Calculated properties

r²SCAN+U+rVV10 run on La2CuO2(O2)2 in P-1 finished: volume = 12.3 A^3/atom